Computed values

When BiHfBa2O6 [P-1] is calculated with MACE-MPA-0 (machine-learned potential) (remark: doubtful), the lowest Γ-point phonon frequency excluding acoustic modes (imaginary reported as negative) is 32.87 cm^-1.
When CdAg2SiS2Se2 [C2] is calculated with TASK, the directional harmonic mean hole mass ⟨1/mh*⟩⁻¹ is 1.074 m_e and the median ħω of optical transitions is 6.692 eV.